Computed values

When the ionization of [Sn(C₂H₃N₃)(H₂O)₃]²⁺ in water to H⁺ and the conjugate base [Sn(C₂H₃N₃)(OH)(H₂O)₂]⁺ (ligand, in any protonation state: 1,2,4-triazole) is calculated with PBE0-D3(BJ)/SMD//B3LYP-D4 with no outer waters and a literature proton hydration energy (remark: the same calculation in ωB97M-V/SMD missed its lab check; the method's mean absolute error on like measurements is 4.1 log units), the ionisation constant pKa at 25 °C is 1.4.

We ran HISS on interstitial hydrogen in amorphous indium zinc oxide (In:Zn = 5:1) (mean value over the sites) (remark: a learned potential made the glass; not checked against measurements) and found that its minimum single-hop proton migration barrier to another O, q = +1 is 0.74 eV.

We ran r2SCAN on polar orthorhombic (space group No. 29) ZrO₂ with Ge on 3.12% of cation sites and uncompensated V_O on 1.56% of the O sublattice (stress-free, one SQS (Zr₃₁GeO₆₃), homogeneous switching, polar layers become spacers and spacers become polar) (remark: not checked against measurements; the band's highest image may be no saddle) and found that its polarization reversal barrier is 44.1 meV per formula unit.

When CH₃CH(C)NC(CH₃)NCH(CH)CH₃(a) → CH₃CH(C)NC(CH₃)N(a) + CH₃CHCH(a) on the cobalt (0001) surface is calculated with optB88-vdW//rev-vdW-DF2 (remark: not checked against measurements), the reaction energy with each species adsorbed separately is -0.44 eV.